InGaZnO₄ in a low-density amorphous state at 5.24 g/cm³, Zn atom (bonded to 5 O; 2.88 Å from the defect) at interstitial H (charge +1; as a hydroxyl; nearest metals Ga at 2.4 Å, Zn at 2.7 Å, Zn at 2.9 Å, Zn at 2.9 Å and Ga at 3.1 Å)
functional: LAK on r²SCAN geometries
remark: such values missed their lab check; a learned potential made the glass
⁶⁷Zn quadrupolar coupling constant C_Q: 27.3 MHz